Simulation summary

With B2GP-PLYP-D3(BJ)//ωB97X-D3(BJ), we obtain for the process e⁻ + SiO(OH)2 → SiO(OH)⁻ + OH (DEA, gas phase) (remark: not checked against measurements) a reaction threshold energy from thermochemistry at 0 K of 2.87 eV.
Calculations on the reaction IrCl3Br(g) + e⁻ → IrCl2Br⁺(g) + Cl⁻(g) + e⁻ with ωB97M-V//ωB97X-D3(BJ) (remark: not checked against measurements; a ground state's spin is unsure) yield a reaction threshold energy from thermochemistry at 0 K of 8.06 eV.
Calculations on the gas-phase EI fragmentation pathway ClO3F + e⁻ → ClO3 + F⁺ + 2e⁻ with B2GP-PLYP-D3(BJ)//ωB97X-D3(BJ) (remark: not checked against measurements) yield a reaction threshold energy from thermochemistry at 0 K of 19.95 eV.
Calculations on the gas-phase ion-pair formation e⁻ + CoCp(CO)(PH3) → Co(CO)(PH3)⁺ + Cp⁻ + e⁻ with B2GP-PLYP-D3(BJ)//ωB97X-D3(BJ) (remark: not checked against measurements) yield a reaction threshold energy from thermochemistry at 0 K of 8.74 eV.
With CCSD(T)//ωB97X-D3(BJ), we obtain for the gas-phase dipolar dissociation e⁻ + Ir(C2H4)(CO) → Ir(C2H4)⁻ + CO⁺ + e⁻ (remark: not checked against measurements; a ground state's spin is unsure) a reaction threshold energy from thermochemistry at 0 K of 15.37 eV.
Calculations on the gas-phase dissociative electron attachment e⁻ + GaMe2(OSiMe3) → GaMe2⁻ + OSiMe3 with ωB97M-V//ωB97X-D3(BJ) (remark: not checked against measurements) yield a reaction threshold energy from thermochemistry at 0 K of 3.85 eV.
With PBE0-D3(BJ)//ωB97X-D3(BJ), we obtain for the gas-phase dissociative ionization e⁻ + SiH3(NHtBu) → SiH2(NHtBu) + H⁺ + 2 e⁻ (remark: not checked against measurements) a reaction threshold energy from thermochemistry at 0 K of 17.24 eV.
With ωB97M-V//ωB97X-D3(BJ), we obtain for the gas-phase dissociative ionization e⁻ + AlH(NHtBu) → AlH + NHtBu⁺ (rearranged) + 2 e⁻ (remark: not checked against measurements) a reaction threshold energy from thermochemistry at 0 K of 7.55 eV.
Calculations on the gas-phase dissociative electron attachment e⁻ + HfCl2(NMe2) → HfCl2 + NMe2⁻ with CCSD(T)//ωB97X-D3(BJ) (remark: not checked against measurements; spin-contaminated) yield a reaction threshold energy from thermochemistry at 0 K of 3.59 eV.
Calculations on the gas-phase dissociative ionization e⁻ + HfCl2(NH2)2 → HfCl2(NH2)⁺ + NH2 + 2 e⁻ with PBE0-D3(BJ)//ωB97X-D3(BJ) (remark: not checked against measurements) yield a reaction threshold energy from thermochemistry at 0 K of 11.58 eV.
With ωB97M-V//ωB97X-D3(BJ), we obtain for the gas-phase dissociative electron attachment e⁻ + ZrCpF → ZrCp⁻ + F (remark: not checked against measurements; spin-contaminated) a reaction threshold energy from thermochemistry at 0 K of 6.29 eV.
Calculations on e + Si(SiH3)F3 → SiH3 + SiF3+ + 2e (dissociative ionization, gas phase) with CCSD(T)//ωB97X-D3(BJ) (remark: not checked against measurements) yield a reaction threshold energy from thermochemistry at 0 K of 12.63 eV.
With B2GP-PLYP-D3(BJ)//ωB97X-D3(BJ), we obtain for the gas-phase dissociative electron attachment e⁻ + MoClI → MoI⁻ + Cl (remark: not checked against measurements) a reaction threshold energy from thermochemistry at 0 K of 2.53 eV.
Calculations on the gas-phase dissociative ionization e⁻ + MoO(NH2)2 → Mo(NH2)2⁺ + O + 2 e⁻ with B2GP-PLYP-D3(BJ)//ωB97X-D3(BJ) (remark: not checked against measurements; a ground state's spin is unsure) yield a reaction threshold energy from thermochemistry at 0 K of 13.61 eV.
Calculations on the gas-phase ion-pair formation e⁻ + GeI3 → GeI2⁺ + I⁻ + e⁻ with B2GP-PLYP-D3(BJ)//ωB97X-D3(BJ) (remark: not checked against measurements) yield a reaction threshold energy from thermochemistry at 0 K of 7.07 eV.
With ωB97M-V//ωB97X-D3(BJ), we obtain for the gas-phase dissociative ionization e⁻ + nBu → C2H5⁺ + C2H4 + 2 e⁻ (parent molecule: butyl radical) (remark: not checked against measurements) a reaction threshold energy from thermochemistry at 0 K of 8.93 eV.
Calculations on the dissociation of an isolated CHFCl molecule into CHF and Cl⁻ upon capture of a free electron with CCSD(T)//ωB97X-D3(BJ) (remark: not checked against measurements) yield a reaction threshold energy from thermochemistry at 0 K of -0.17 eV.
Calculations on the gas-phase dipolar dissociation e⁻ + CoCl(CO) → CoCl⁻ + CO⁺ + e⁻ with r²SCAN-D4//ωB97X-D3(BJ) (remark: not checked against measurements) yield a reaction threshold energy from thermochemistry at 0 K of 14.60 eV.
Calculations on the gas-phase dissociative ionization e⁻ + PPhCl2 → PCl2 + Ph⁺ + 2 e⁻ with ωB97M-V//ωB97X-D3(BJ) (remark: not checked against measurements) yield a reaction threshold energy from thermochemistry at 0 K of 11.53 eV.
With CCSD(T)//ωB97X-D3(BJ), we obtain for the reaction SFBr(g) + e⁻ → SBr⁺(g) + F⁻(g) + e⁻ (remark: not checked against measurements) a reaction threshold energy from thermochemistry at 0 K of 9.43 eV.
Calculations on the gas-phase dissociative ionization e⁻ + SnMe2I2 → SnMeI2⁺ + CH3 + 2 e⁻ with r²SCAN-D4//ωB97X-D3(BJ) (remark: not checked against measurements) yield a reaction threshold energy from thermochemistry at 0 K of 9.80 eV.
With r²SCAN-D4//ωB97X-D3(BJ), we obtain for the gas-phase dissociative ionization e⁻ + NMe2 → MeN=CH2⁺ + H + 2 e⁻ (parent molecule: dimethylaminyl radical) (remark: not checked against measurements) a reaction threshold energy from thermochemistry at 0 K of 10.38 eV.
Calculations on the gas-phase dissociative electron attachment e⁻ + FeCl2(CO)3 → FeCl2(CO)2⁻ + CO with ωB97M-V//ωB97X-D3(BJ) (remark: not checked against measurements; a ground state's spin is unsure) yield a reaction threshold energy from thermochemistry at 0 K of -2.19 eV.
With r²SCAN-D4//ωB97X-D3(BJ), we obtain for the gas-phase dissociative electron attachment e⁻ + Ir(acac)(CO)2 → Ir(CO)2⁻ + acac (acac: acetylacetonato) (remark: not checked against measurements) a reaction threshold energy from thermochemistry at 0 K of 2.44 eV.